DFT results

| compound | space group | functional | calculated bandgap energy [eV] |
|---|---|---|---|
| YPt2Al3 | C2/m | r2SCAN meta-GGA | 0.00 |